Computed values

Within r²SCAN, La5YCu6 (space group Immm, orthorhombic) is found to have a La 5d orbital occupancy per atom of 2.4, an E_F-referenced center of mass of the occupied La 5d partial DOS of -1.89 eV, a La 4f orbital occupancy per atom of 0.2, an E_F-referenced center of mass of the occupied La 4f partial DOS of -1.44 eV, an Y 4d orbital occupancy per atom of 2.1 and an E_F-referenced center of mass of the occupied Y 4d partial DOS of -1.93 eV. Within r²SCAN, Zr2ZnSi (space group P2_1/m, monoclinic) is found to have a Zr 4d orbital occupancy per atom of 3.2, an E_F-referenced center of mass of the occupied Zr 4d partial DOS of -1.59 eV, a Zn 3d orbital occupancy per atom of 9.9, an E_F-referenced center of mass of the occupied Zn 3d partial DOS of -7.26 eV, a Si 3p orbital occupancy per atom of 3.3 and an E_F-referenced center of mass of the occupied Si 3p partial DOS of -2.76 eV. Within r2SCAN+rVV10, C15H15F3N2O2S (space group P-1, triclinic) is found to have a C 2p orbital occupancy per atom of 2.6, a mean energy of the filled carbon 2p states measured from the valence band edge of -5.35 eV, a H 1s orbital occupancy per atom of 0.7, a mean energy of the filled hydrogen 1s states measured from the valence band edge of -5.77 eV, an O 2p orbital occupancy per atom of 4.5 and a mean energy of the filled oxygen 2p states measured from the valence band edge of -4.18 eV. Within r²SCAN, PbZr2O2 (space group I4/mmm, tetragonal) is found to have an O 2p orbital occupancy per atom of 4.9 and an E_F-referenced center of mass of the occupied O 2p partial DOS of -6.59 eV.